DFT results

HfTiNbN₃ (space group No. 107) (at 4.5 GPa) was studied in r²SCAN, where its dilatation ΔV/V equals -1.554 %.
Within r²SCAN, B₃N₂P (space group No. 119) (at 9 GPa) is found to have a dilatation ΔV/V of -3.037 %.
Within HSE, ordered In₀.₂₅Ga₀.₇₅As (space group No. 121) (at 1.5 GPa) is found to have a dilatation ΔV/V of -2.082 %.
Al4P3As (space group R3m) (at 2 GPa) was studied in r²SCAN, where its dilatation ΔV/V equals -2.168 %.
La2Pd2PBiO2 (space group P4mm) (at 5 GPa) was studied in r²SCAN, where its dilatation ΔV/V equals -5.690 %.
ZnSiN2 (space group R3m) (at 10 GPa) was studied in r²SCAN, where its dilatation ΔV/V equals -4.645 %.
ordered InP₀.₅Sb₀.₅ (space group No. 160) (at 3 GPa) was studied in r²SCAN, where its dilatation ΔV/V equals -4.964 %.
Within HSE, AuGaO₂ (space group No. 166) (at 15 GPa) is found to have a dilatation ΔV/V of -7.149 %.
Zr₂As (space group No. 139) (at 16 GPa) was studied in r²SCAN, where its dilatation ΔV/V equals -9.591 %.
Within r²SCAN, B7N5P2 (space group I-4m2) (at 5 GPa) is found to have a dilatation ΔV/V of -1.663 %.
NiAu (space group No. 129) (at 4 GPa) was studied in r²SCAN, where its dilatation ΔV/V equals -2.409 %.
Sr₂CdO₃ (space group No. 139) (at 4 GPa) was studied in GGA-PBEsol, where its dilatation ΔV/V equals -3.605 %.
Within r²SCAN, FeGe2 (space group I4/mcm) (at 6 GPa) is found to have a dilatation ΔV/V of -5.150 %.
ordered Sn₀.₂₅Si₀.₇₅ (space group No. 164) (at 4.5 GPa) was studied in r²SCAN, where its dilatation ΔV/V equals -5.101 %.
Rh₂In₃ (space group No. 164) (at 16 GPa) was studied in r²SCAN, where its dilatation ΔV/V equals -9.258 %.
Within r²SCAN, Ge5SSe3Te (space group R3m) (at 3 GPa) is found to have a dilatation ΔV/V of -7.721 %.